First-principles data

At the DFT (PBEsol) level, In2GeSiO7 (Cm) shows a length of lattice vector b of 8.803 Å, a c lattice constant of 4.870 Å, a mass density of 5.364 g/cm3, a mean nearest-neighbour (NN) spacing of 1.773 Å and a lattice parameter β (conventional cell) of 101.5 degrees.
According to rev-vdW-DF2, SnS (#44) ((010) in-plane biaxial strain of +2.4%) (remark: doubtful) has a length of lattice vector b of 5.911 Å, a mean nearest-neighbour (NN) spacing of 2.696 Å, a d_min(S–first shell) of 2.696 Å, a d_max from S to its first coordination shell of 3.236 Å and a relative change in the (010) interplanar spacing of 1.721 %.
According to DFT (PBEsol), ZnSnO₃ (#8) has a length of lattice vector b of 3.188 Å, a mass density of 6.548 g/cm3 and a lattice parameter β (conventional cell) of 95.66 degrees.
According to r2SCAN meta-GGA, ordered Ta₀.₅Nb₀.₅WO₄ (#35) ((010) in-plane biaxial strain of +1%) (remark: doubtful: the cells may differ in a second way, such as a distortion that only some of them made, so their differences needn't come from the stated change) has a length of lattice vector b of 6.915 Å, a mass density of 9.136 g/cm3, a mean nearest-neighbour (NN) spacing of 2.000 Å, a d_min(O–first shell) of 1.930 Å, a d_max from O to its first coordination shell of 2.152 Å and a relative change in the (010) interplanar spacing of -0.996 %.